DFT results

formula; symmetry; system; method; remark; result
B2 RuAl; Pm-3m; Au on Ru's site; DFT-PBEsol; not checked against measurements; isotropic principal value of the elastic dipole (positive if it expands the crystal) 4.3 eV
C; Fd-3m; Ni on C's site, in its lowest form at each charge; DFT-r2SCAN; -; isotropic principal value of the elastic dipole (positive if it expands the crystal) (charge -1, Fermi level at the valence band top) 25.2 eV